Computed values

compound & symmetry & case & theory & remark & step-induced dipole moment μ per edge repeat (μ > 0 lowers the work function) [D] \\
\hline
titanium mononitride & Fm$\bar{3}$m & close-packed ledge of type B (triangular microfacet) on the (111) surface, N-terminated,, unreconstructed single-layer step, vicinal (332) surface, terrace width 13.8 Å, most stable edge termination in PBEsol at mid-range chemical potentials, lowest-coordinated atom 3-fold N, deficit of 0.67 N atoms per period relative to bulk plus terraces & PBEsol & such dipoles came out smaller than the few measured ones & 1.575 \\
cobalt disilicide & - & B step edge (close-packed, triangular microfacet) on the (111) face, fluorite structure, unreconstructed, terraces terminated by a complete Si-Co-Si trilayer, single-layer step, from vicinal (110) with terrace width 4.3 Å, third most stable edge termination in PBEsol at mid-range chemical potentials, lowest-coordinated atom 4-fold Co, Si deficit of 1 per period relative to bulk plus terraces & RPBE on rescaled PBEsol geometries & such dipoles came out smaller than the few measured ones & 0.386 \\
nickel disilicide & - & type A step (close-packed edge, {100}-type riser) between (111) terraces, fluorite structure, unreconstructed, terraces terminated by a complete Si-Ni-Si trilayer, single-layer step, from vicinal (223) with terrace width 15.4 Å, third most stable edge termination in PBEsol at mid-range chemical potentials, lowest-coordinated atom 4-fold Ni, Si deficit of 1 per period relative to bulk plus terraces & RPBE on rescaled PBEsol geometries & rough, as it depends on the slab's thickness; such dipoles came out smaller than the few measured ones & 0.133 \\
MoSi2 & - & step along [1-11] on the (110) surface, C11b structure, unreconstructed, one layer high, from the vicinal (2 1 -1) surface with terraces 5.9 Å wide, third lowest-energy edge termination in PBEsol at midway chemical potentials, whose least coordinated atom is Mo with 5 neighbours, with 1 fewer Si atom per period than the crystal and its terraces would have & RPBE on rescaled PBEsol geometries & such dipoles came out smaller than the few measured ones & 0.380 \\
nickel monoaluminide & Pm$\bar{3}$m & [001] step on the (110) surface, (320) vicinal, 10.1 Å terraces, step height 1 layer, no reconstruction, 2nd-lowest-energy edge termination (PBEsol, midpoint μ), min. CN = 8 at Ni, Al deficit 0.5 atoms/period vs bulk + terraces & PBEsol & such dipoles came out smaller than the few measured ones & 0.107 \\
ruthenium aluminide & Pm$\bar{3}$m & step along [010] on the Al-terminated (100) surface, stepped (301) surface, 8.9 Å terraces separated by unreconstructed monolayer-high steps, edge termination favored by PBEsol at the middle of the chemical potential range, least coordinated site Al with 6 neighbors, 0.5 Al atoms per period above the bulk-plus-terrace count & r2SCAN+rVV10 on rescaled PBEsol geometries & such dipoles came out smaller than the few measured ones & -0.486 \\
copper & Fm$\bar{3}$m & [1$\bar{1}$2] step on the (110) surface, unreconstructed, monatomic step, from vicinal (5 3 $\bar{1}$), terrace width 4.1 Å & PBEsol & rough, as it depends on the slab's thickness; such dipoles came out smaller than the few measured ones & 0.014 \\